With r2SCAN, we obtain for Li6MgHf2Zr2N8 [R-3m] a formation enthalpy of -1.40 eV/atom.

Calculations on Cs3CaSn2Br9 [Ima2] with r²SCAN+rVV10 yield a calculated density of 4.13 g/cm^3, an energy above the convex hull of competing phases of 4 meV/atom and a cohesive energy per atom of 3.31 eV/atom.

With r2SCAN, we obtain for KSiON(100) [P2_12_12_1] a VBM depth below vacuum of 2.76 eV.

With r2SCAN, we obtain for the (01-11) surface of Ni2Ga3 [P-3m1] (no spin) an E_surf of 1.37 J/m².

With r2SCAN, we obtain for Ti2PS2(0001) [R-3m] an E_vac − E_F of 5.71 eV.

Calculations on SrZr4C4O [P4/nmm] with r2SCAN yield a net spin moment of 0.00 μB/atom.

With r2SCAN, we obtain for Co4Ni5Al [Cmmm] a net spin moment of 0.99 μB/atom.

With r²SCAN+rVV10, we obtain for BiSbTe3 [P3m1] a calculated density of 6.87 g/cm^3, an energy above the convex hull of competing phases of 7 meV/atom and a cohesive energy per atom of 2.76 eV/atom.

Calculations on AgCuZnGeO4 [I-4] with r²SCAN+rVV10 yield a net spin moment of 0.00 μB/atom.

Calculations on Li3V4O12(001) [P-1] with HSE06, as a correction to r²SCAN+rVV10 (remark: a learned potential puts a cut that couldn't be used 0.11 J/m² lower) yield an E_vac − E_VBM (HSE06) of 5.97 eV and a HSE06 electron affinity of 3.59 eV.

With r²SCAN+rVV10, we obtain for Mo7N13 [R3m] a V/N of 9.4 Å^3/atom.

With r2SCAN, we obtain for Ni2Pt3 [P-1] a net spin moment of 0.58 μB/atom.

Calculations on BSCl(110) [Pnma] with r²SCAN+rVV10 yield an E_surf of 0.20 J/m².

Calculations on SrCa2O3 [Fddd] with r2SCAN yield a calculated density of 4.01 g/cm^3, an energy above the convex hull of competing phases of 27 meV/atom and a cohesive energy per atom of 5.52 eV/atom.

With r2SCAN, we obtain for RbNbB2O6(100) [Pna2_1] a VBM depth below vacuum of 6.42 eV.

With r2SCAN, we obtain for Pt2CoAl [P4/mmm] a maximum local magnetic moment of 2.05 μ_B, a saturation magnetic polarisation J_s of 0.00 T, an absolute value of the spin polarization at E_F of 0.00 % and an energy change from FM to the most stable non-FM ordering of -161 meV per magnetic atom.

With r²SCAN+rVV10, we obtain for Si5C5H2 [P3m1] a formation enthalpy of -0.27 eV/atom.

With r2SCAN, we obtain for InReO4 [C2/c] a calculated E_gap of 1.95 eV.

With r2SCAN, we obtain for Ba3Ca4H12BrCl(100) [I4mm] (remark: perhaps lowered by a distortion) an E_surf of 0.47 J/m².

With r²SCAN+rVV10, we obtain for Ce4Si3 [I-43d] a V/N of 26.5 Å^3/atom.

With r²SCAN+rVV10, we obtain for tetragonal cesium tin iodide a bulk modulus K of 19 GPa.

Calculations on NbVO5 [Pnma] with r2SCAN yield a calculated E_gap of 2.32 eV.

Calculations on Rb3Rh2I9 [P6_3/m] with vdW-DF-cx yield a calculated E_gap of 0.83 eV.

With r2SCAN, we obtain for cesium hexafluorosilicate [Fm-3m] a formation enthalpy of -3.43 eV/atom. When it is measured, the formation enthalpy is -2801 kJ/mol (298 K).

With r2SCAN, we obtain for Mo3B2 [P4/mbm] (slab: large) (remark: +3.26 eV on another face) a r2SCAN-calculated ΔΔE_ads(C − O) of 3.52 eV.

Calculations on Cu3PtAl4Te8 [P-4] with r²SCAN+rVV10 yield a calculated density of 5.78 g/cm^3, an energy above the convex hull of competing phases of 119 meV/atom, a cohesive energy per atom of 3.68 eV/atom and a DOS at the Fermi level of 0.46 per eV per atom.

With r2SCAN, we obtain for Ta5Mo10ZnGe5C12 [P31m] a calculated density of 9.84 g/cm^3, an energy above the convex hull of competing phases of 95 meV/atom, a cohesive energy per atom of 6.53 eV/atom and a DOS at the Fermi level of 0.29 per eV per atom.

Calculations on potassium molybdate(20-1) [C2/m] with r²SCAN+rVV10 yield an E_surf of 0.34 J/m².

Calculations on Mg2HfTi2CN4 [R3m] with r2SCAN yield an energy above the convex hull of competing phases of 76 meV/atom and a DOS at the Fermi level of 0.05 per eV per atom.

Calculations on LaSiTe3 [R-3] with r2SCAN yield an electronic dielectric permittivity ε_el (r2SCAN meta-GGA) of 7.74.

With r²SCAN, with faces that a learned potential relaxed and DFT didn't, we obtain for MgPtO2(OH)2 [P6_3/m] a 5 nm particle formation energy from slabs optimized with a machine learning potential rather than DFT of -1.307 eV/atom.

Calculations on BiTcO5 [P-1] with rev-vdW-DF2 yield a formation enthalpy of -1.45 eV/atom.